{"compound": "HfO2 (hafnium(IV) oxide)", "space_group": "Pca21", "system": "La substitutional on Hf, charge +2, spin 3/2, about C1 symmetry, nucleus: Hf with 7 O at 2.01 to 2.21 Å, 2.19 Å from the atom with the most spin", "method": "PBEsol on HSE06 geometries", "remark": "a lower, rearranged state exists; the ground state is unsure; the defect's images may have set the spin's place; the electron may be partly the host's own; the isotropic part lacks core polarization", "isotropic component of the ¹⁷⁷Hf hyperfine tensor [MHz]": -8.03, "¹⁷⁷Hf dipolar HFC A_dip (A∥ = A_iso + 2A_dip) [MHz]": -0.15}
{"compound": "hafnon (hafnium(IV) silicate)", "system": "N substitutional on O adjacent to a B substitutional on Si, charge -1, spin 1/2, about Cs symmetry, nucleus: Hf with 7 O at 2.12 to 2.30 Å and 1 N at 2.18 Å, 2.18 Å from the atom with the most spin", "method": "PBEsol on HSE06 geometries", "remark": "the isotropic part lacks core polarization", "isotropic component of the ¹⁷⁷Hf hyperfine tensor [MHz]": -22.7, "¹⁷⁷Hf dipolar HFC A_dip (A∥ = A_iso + 2A_dip) [MHz]": 1.25}
{"compound": "HfZrO4 (hafnium zirconate)", "space_group": "Pc", "system": "vacant O site adjacent to a Ga substitutional on Hf, polar orthorhombic phase, Hf and Zr in alternate (001) planes, charge -2, spin 1/2, on the O site with 2 Hf and 1 Zr at a mean 2.11 Å, about C1 symmetry, nucleus: Hf with 6 O at 2.03 to 2.33 Å, 3.3 Å from the atom with the most spin", "method": "PBEsol on HSE06 geometries", "remark": "hardly checked against measurements for such a metal; the isotropic part lacks core polarization", "isotropic component of the ¹⁷⁷Hf hyperfine tensor [MHz]": 8.27, "¹⁷⁷Hf dipolar HFC A_dip (A∥ = A_iso + 2A_dip) [MHz]": 3.29}